Calculated properties

Crystal; Case; Theory; Remark; Result
clean (101)-oriented anatase-type TiO2 surface; I atom (bonded to Ti of the surface) of reacted SiH2I2 (split into H2ISi (on O and Ti) and I (on Ti)), adsorbed at a surface density of 0.86 × 10¹⁴ per cm²; r2SCAN on r2SCAN+rVV10 geometries; other products may be lower; "Bader charge of I (ground state) -0.47 e; Bader charge of I (with the core hole, counting its charge) 0.13 e; adsorbate's gain of Bader electrons with the core hole (which overstates the charge transfer) 0.36"
Ir(111), with a quarter layer of O in fcc hollows (2×2); "I atom (in I3Ti; bonded to Ti, and to Ir of the surface; one of 2 alike) of reacted TiI4 (split into I3Ti (on Ir and O) and I (on Ir)), coverage 0.98 per nm²"; r2SCAN on r2SCAN+rVV10 geometries; other products may be lower; "Bader charge of I (ground state) -0.19 e; Bader charge of I (with the core hole, counting its charge) 0.12 e; adsorbate's gain of Bader electrons with the core hole (which overstates the charge transfer) 0.79; range of the initial-state I 3d5/2 shifts over the like atoms (highest less lowest) 0.23 eV"
bare (010) surface of NiSi (space group Pnma, b < a and b < c); I atom (bonded to 2 Ni of the surface) of reacted HfI4 (split into HfI2 (on Ni and Si), I (on Ni) and I (on Si)), adsorbed at a surface density of 0.89 × 10¹⁴ per cm²; r2SCAN on r2SCAN+rVV10 geometries; "the thin slab distorts; the surface is metastable, as it has a lower form; other products may be lower"; "Bader charge of I (ground state) -0.30 e; Bader charge of I (with the core hole, counting its charge) 0.05 e; adsorbate's gain of Bader electrons with the core hole (which overstates the charge transfer) 0.74"
clean AlN(10-10); I atom (bonded to Al of the surface) of reacted SiH2I2 (split into H2ISi (on Al and N) and I (on Al)), adsorbed at a surface density of 1.08 × 10¹⁴ per cm²; r2SCAN on r2SCAN+rVV10 geometries; other products may be lower; "Bader charge of I (ground state) -0.68 e; Bader charge of I (with the core hole, counting its charge) 0.03 e; adsorbate's gain of Bader electrons with the core hole (which overstates the charge transfer) 0.20"